First-principles data

Compound  Space group  System  Method  Remark  Substitution energy [eV]
fergusonite LuTaO₄  C2/c, #15  hafnium at the lutetium position, 1 of 4 replaced  DFT (PBEsol)  -  1.90
TiIrCoAl  F-43m, #216  copper at the iridium position, 1 of 8 replaced  DFT (PBEsol)  -  1.48
V₂GaC MAX phase  -  bromine at the carbon position, 1 of 8 replaced  PET-MAD-S 1.6 (machine-learned potential)  -  5.22
InGaS3  P61  Nb substituting for In, 1 in 6  r²SCAN+D3(BJ)  -  0.20
FeCo₂AlC  P2/m, #10  manganese at the iron position, 1 of 6 replaced  r2SCAN meta-GGA  -  -0.23
Sc₇CBr₁₂  R3, #146  selenium at the bromine position (site 3 of 4), 1 of 24 replaced  rev-vdW-DF2  doubtful: it includes the strain energy of another functional's geometry  0.86
SrAlNbO₅  C2/c, #15  tantalum at the niobium position, 1 of 4 replaced  WC  doubtful: it includes the strain energy of another functional's geometry  -0.69
V3C  Cmcm  S substituting for C, 1 in 6  r2SCAN meta-GGA  -  -0.58
1T-SnSe₂  -  phosphorus at the selenium position, 1 of 18 replaced  PET-OMat-S+D3(BJ) (machine-learned potential)  -  1.45
HfTi₂SiO₈  Cmm2, #35  iron at the titanium position (site 2 of 2), 1 of 4 replaced  SCAN+rVV10  doubtful: it includes the strain energy of another functional's geometry  6.61
CsKPdH₄  I-4m2, #119  barium at the cesium position, 1 of 4 replaced  DFT (PBEsol)  -  -0.79
Ga6Al2As7Sb  Pmm2  S substituting for As (site 3 of 4), 1 in 14  r²SCAN+rVV10+SOC  doubtful: it includes the strain energy of another functional's geometry  0.44
thortveitite (Sc₂Si₂O₇)  C2/m, #12  chromium at the silicon position, 1 of 8 replaced  HSE06 hybrid DFT  -  3.50
Y5HfP6  C2/m  As substituting for P (site 1 of 2), 1 in 18  r2SCAN meta-GGA  -  0.20
rock-salt ScS  Fm-3m, #225  carbon at the sulfur position, 1 of 16 replaced  SOGGA  -  2.14
TiPt₂Se₃Te₃  P3m1, #156  antimony at the tellurium position (site 1 of 3), 1 of 12 replaced  BEEF-vdW  doubtful: it includes the strain energy of another functional's geometry  0.11
Bi₂Pd  Pa-3, #205  lead at the bismuth position, 1 of 16 replaced  DFT (PBEsol)  -  0.22
HfN  P63/mmc  Se substituting for N, 1 in 24  r2SCAN meta-GGA  doubtful  4.91
Y5Si3  P63/mcm  Li substituting for Si, 1 in 12  HSE06 hybrid DFT  doubtful: it includes the strain energy of another functional's geometry  3.12
rock-salt ZrN  Fm-3m  C substituting for N, 1 in 16  r2SCAN meta-GGA  -  1.41
Zr₂WMo₃  R-3m, #166  niobium at the tungsten position, 1 of 4 replaced  DFT (PBEsol)  -  0.12
SrSnO₃  Imma, #74  carbon at the oxygen position (3-fold site), 1 of 18 replaced  r²SCAN+D3(BJ)  -  7.87
CsAg₃F₆  P1, #1  mercury at the silver position (site 1 of 3), 1 of 9 replaced  vdW-DF-cx  doubtful: it includes the strain energy of another functional's geometry  -0.81
Ti₂Mo₄Si₅  C2/c, #15  aluminum at the silicon position (next to 6 Mo, 3 Si and 1 Ti), 1 of 20 replaced  DFT (PBEsol)  doubtful: it relaxed to a cell whose proportions differ from the given one's by over 8%  0.59